At the r²SCAN level, a (110) film of Sn3AsTe2 (about 12 Å thick (on the ordered crystal's own axes), with Ti for the outermost Sn) (remark: doubtful) shows a density of states within about 0.2 eV of the Fermi level of 0.316 states/eV per atom. At the r²SCAN level, YIr₂ (P6₃/mmc, #194) shows a density of states within about 0.4 eV of the Fermi level of 0.550 states/eV per atom. According to GGA-PBEsol, CrPd₃Cu₃ (P6₃/m, #176) (remark: not the ground state) has a volume of 13.1 Å³ per atom. According to vdW-DF, Nb₅AsTe₂ (Cm, #8) (close pair) (remark: doubtful: it includes the strain energy of another functional's geometry) has an interaction energy of the pair (negative for attraction) of -0.618 eV. According to HSE, the (001) surface of FePt2Ni6 (C2/m) (14.4 Å film) (remark: doubtful: it includes the strain energy of another functional's geometry) has a surface energy of 1.73 J/m². At the r²SCAN level, Cs₂PbCl₂Br₂(100) (I4/mmm, #139) (8.4 Å film) shows an electron affinity of 2.37 eV. At the r2SCAN+SOC level, SrPtGa₃(100) (I4mm, #107) (13.1 Å film) (remark: doubtful) shows a density of states within about 0.2 eV of the Fermi level of 0.433 states/eV per atom. At the r²SCAN level, In₄PAs₃ (Cm, #8) shows a shortest distance between two atoms of 2.564 Å. According to GW (G₀W₀@r2SCAN), AlB2P2As (I-4m2) has a calculated band gap of 1.37 eV. According to HSE, a neutral Cr_Sb center in CrSb₃S₈ (R3̄m, #166) (24-atom cell, from the pure elements) (remark: doubtful: it includes the strain energy of another functional's geometry) has a formation energy of -2.32 eV. According to r²SCAN, a B_Al center in rhombohedral perovskite lanthanum aluminum oxide (1 in 8) (remark: doubtful) has a substitution energy of 4.20 eV. According to r²SCAN, the (001) surface of NaSnF2Cl (P21/m) (7.7 Å film) has an electron affinity of 2.26 eV. At the DFT-LDA level, RbAu₂PSe₄(010) (I222, #23) (12.0 Å film) shows an ionization potential of 4.93 eV. At the rev-vdW-DF2 level, the (100) surface of SrNiGe3 (I4mm) (8.7 Å film) (remark: doubtful: it includes the strain energy of another functional's geometry) shows a surface energy of 0.93 J/m². According to r2SCAN+D3(BJ), HfPt₃Se₆Te₂ (P3m1, #156) has a density of states within about 0.4 eV of the Fermi level of 0.249 states/eV per atom. According to HSE, RbScS₂(112̄0) (R3̄m, #166) (7.6 Å film) has a calculated smallest direct gap of 3.248 eV. At the GGA-PBEsol level, Ca₂Ni₂Ga₃ (C2/m, #12) shows a volume of 17.8 Å³ per atom. At the HSE level, a neutral Oᵢ center in LaMnSbO₆ (P312, #149) (27-atom cell) shows a calculated widest gap near the Fermi level of 3.496 eV, a calculated gap between filled and empty levels of 3.496 eV, a net spin moment of the cell of 9 μB and a largest spin moment on one atom of 2.735 μB. According to GGA-PBEsol, a neutral Pd_Hf center (site 1 of 3) in Hf₅Co₄Pd (P4/mmm, #123) (40-atom cell) (remark: doubtful) has a net spin moment of the cell of 4.025 μB. According to PBEsol+SOC, the (110) surface of Co3CuAl4 (P2/m) (4.6 Å film) has a net magnetic moment of 0.15 μB per atom. According to GLLB-SC, a nanosheet of HPbOI (C2/m, #12) (3 layers) has a calculated smallest direct gap of 3.861 eV. At the GGA-PBEsol level, FeCoPtNi₅ (P4/mmm, #123) shows a density of states within about 0.4 eV of the Fermi level of 1.150 states/eV per atom, a spin polarisation near the Fermi level of -53.84 % and a largest spin moment on one atom of 2.844 μB. At the GGA-PBEsol level, MgV₄AlC₂ (P6̄m2, #187) shows a formation energy of -0.44 eV per atom. According to r²SCAN, BeZnTe₂(010) (Pna2₁, #33) (8.2 Å film) has an electron affinity of 3.02 eV. At the HSE level, the (001) surface of Ti5VRh6 (Immm) (12.1 Å film) (remark: doubtful: it includes the strain energy of another functional's geometry) shows a surface energy of 2.33 J/m². According to GGA-PBEsol, FePd3Pt (Cm) has a bulk modulus of 212 GPa. At the GGA-PBEsol level, an In_Mg center (next to 1 Ir and 8 Mg) in Mg₆Ir (Cmcm, #63) (1 in 36) shows a density of states within about 0.4 eV of the Fermi level of 0.448 states/eV per atom. At the DFT-LDA level, Pt₄NiCu₄(001) (I4/mmm, #139) (7.3 Å film) shows a work function of 5.23 eV. At the r²SCAN level, the (100) surface of WMo3C4 (Pmn21) (4.3 Å film) shows a mean distance to the nearest neighbour of 2.070 Å, a distance between the film's outermost nuclei of 2.705 Å and a shortest distance between two atoms of 2.027 Å. At the MS-PBEl level, YbAu₃ (Pmmn, #59) (remark: doubtful: it includes the strain energy of another functional's geometry) shows a formation energy of -0.72 eV per atom. According to r²SCAN, Cd substituting for In (next to 3 Bi, 6 In and 3 Sn) in In3SnBi (C2/m) (1 in 18) (remark: doubtful: it includes the strain energy of another functional's geometry) has a substitution energy of 0.35 eV. According to HSE, La₂Rh₂Au(100) (P4/mbm, #127) (11.1 Å film) (remark: doubtful: it includes the strain energy of another functional's geometry) has a surface energy of 1.06 J/m².